| formula | system | method | remark | Zn 2p chemical shift in binding energy, referenced to the average of all Zn sites in the defect-free film [eV] |
|---|---|---|---|---|
| amorphous InGaZnO4 of low density (5.53 g/cm³) | Zn atom (with a share of the trapped electrons; neighbours O at 1.95, 2.23 and 2.27 Å; nearest metal Ga at 2.40 Å; 1.78 Å from the defect) at an O vacancy with one H 2.7 Å away (charge -1; as H on metal; the missing O was bonded to 1 Ga and 2 Zn; the metals nearest to the vacant site are Ga at 1.4 Å, Zn at 1.8 Å, Ga at 2.9 Å, Zn at 3.4 Å and Ga at 3.7 Å) | LAK ΔSCF on r2SCAN geometries | not checked against measurements; a learned potential made the glass; metals trap two of the electrons, and in HSE06 such forms are almost never as stable as charge +1; without the cell's charged background, about 0.2 eV higher per unit of positive charge | 0.05 |
| amorphous indium-zinc oxide (2:1 In:Zn) | Zn atom (neighbours O at 1.95, 1.96, 2.01 and 2.07 Å; nearest metal Zn at 2.89 Å), defect-free, quenched sample 4 | LAK ΔSCF on r2SCAN geometries | not checked against measurements; a learned potential made the glass | -0.08 |